a single antimony adatom at the B-type step edge, with its triangular microfacet, on hafnium (0001) was studied in r2SCAN+rVV10 (remark: the slab's magnetism may be an artefact), where its relative energy of the lower-edge step site (terrace = 0) equals -0.822 eV.
Bi/Cu(100), single adatom at a close-packed step was studied in r2SCAN+rVV10, where its relative energy of the lower-edge step site (terrace = 0) equals -0.369 eV.